Calculated properties

MgCePd in P-62m
functional: DFT-PBEsol
magnetization M: 0.25 μB per atom